Computed values

| crystal | case | method | remark | result |
|---|---|---|---|---|
| single Li atom on freestanding 1T-ZrS<sub>2</sub> monolayer with one S vacancy in the top S layer | - | r2SCAN+rVV10 | not checked against measurements | through-sheet diffusion barrier from above, starting at the landing site 2.21 eV; through-layer migration barrier for an atom landing on the lower face, relative to its landing site 2.12 eV |
| N interstitial at the Σ5 (310)[001] symmetric tilt grain boundary in CsCl-type RhAl | site of lowest segregation energy, one solute atom per 0.84 nm² | DFT-r2SCAN | - | closest N-Al separation at the solute atom 1.82 Å; closest N-Rh separation at the solute atom 2.21 Å; atoms-in-molecules (AIM) charge of the N solute atom -2.02 e; Voronoi volume V<sub>V</sub> of solute N 10.6 Å3 |